r2SCAN meta-GGA gives hexagonal ZrNbNi6 (P-6m2, #187) a G-modulus of 86 GPa and a Young's modulus of 227 GPa. r2SCAN+rVV10 gives orthorhombic Ho3As2S (Immm, #71) a G-modulus of 65 GPa and a Young's modulus of 157 GPa. r2SCAN meta-GGA predicts that rhombohedral Y2Mn5Co12 (R3m, #160) has a G-modulus of 48 GPa and a Young's modulus of 128 GPa. r2SCAN+rVV10 predicts that orthorhombic LiInTeS (I212121, #24) has a G-modulus of 15 GPa and a Young's modulus of 40 GPa. r2SCAN+rVV10 predicts that trigonal Sn4Se4Br (P-3m1, #164) has a G-modulus of 14 GPa and a Young's modulus of 37 GPa. r2SCAN meta-GGA predicts that cubic Y6Tl2C (Fm-3m, #225) has a G-modulus of 42 GPa and a Young's modulus of 103 GPa. r2SCAN+rVV10 gives rhombohedral Sc4Ru3Ga (R-3m, #166) a G-modulus of 54 GPa and a Young's modulus of 143 GPa. r2SCAN meta-GGA gives orthorhombic LaMnN2 (Pmmn, #59) a G-modulus of 93 GPa and a Young's modulus of 235 GPa. r2SCAN+rVV10 gives LiAlSnSe4 (I-4) a G-modulus of 16 GPa and a Young's modulus of 40 GPa. r2SCAN meta-GGA gives cubic WFe (Pm-3m, #221) a G-modulus of 98 GPa and a Young's modulus of 260 GPa. r2SCAN meta-GGA gives orthorhombic Tb2SeS2 (Pnma, #62) a G-modulus of 46 GPa and a Young's modulus of 117 GPa. r2SCAN meta-GGA gives rhombohedral Rb2HfTe3O12 (R-3m, #166) a G-modulus of 85 GPa and a Young's modulus of 207 GPa.